Simulation summary

HSE06 gives Pb_Si in zinc-blende silicon carbide (zero net charge) (remark: from a small supercell, whose images affect the defect strongly) a Pb-C bond length (4 nearest C atoms) of 2.13 Å and a Pb–C stretching force constant for the 4 nearest C neighbors of 12.5 eV/Å².